Formula, Symmetry, Functional, Heat of formation [eV atom⁻¹], observed
SrCa2Ti2O7, Cmc21, r²SCAN, -3.42, -
tetragonal NbSiAs, "P4/nmm, #129", GGA-PBEsol, -0.68, -
rhombohedral ordered K2Sn1.5Ge0.5O3, "R3, #146", r²SCAN+rVV10, -1.64, -
tetragonal V3WRe5Al, "P4mm, #99", r²SCAN, -0.32, -
cubic CaPd3S4, "Pm-3n, #223", r²SCAN, -0.93, -
CaPbBi2Mn4Al2O16, Pm, r²SCAN+rVV10, -2.24, -
Tl2Sr2TiNb2O10, Fmm2, r²SCAN, -2.81, -
triclinic In8Ge6O20(BO4)(PO4), "P1, #1", r²SCAN, -1.90, -
trigonal ScInB, "P-3m1, #164", r²SCAN+rVV10, -0.56, -
NaLiCa2Mn2V4(PO4)6, P1, r²SCAN+U, -2.63, -
BeZnAsI, P21/m, r²SCAN+rVV10, -0.34, -
cubic MgNi2, "Fd-3m, #227", r²SCAN, -0.16, MgNi2 (P63/mmc): formation enthalpy -13.5 kcal/mol (298 K)
trigonal GaPHF, "P-3m1, #164", r²SCAN+rVV10, -0.95, -
tetragonal Er2RuSn2SiTe, "P4/nmm, #129", r²SCAN, -0.87, -
tetragonal ordered MoGe0.75Si1.25, "P4/nmm, #129", r²SCAN, -0.32, -
monoclinic Hg8Cd7PdO16, "P21/c, #14", HSE, -0.63, -